HgGa4P4S [R3m]
functional: PET-MAD-S 1.6 (machine-learned potential)
lowest optical phonon at the zone centre (negative if imaginary): 27.70 cm⁻¹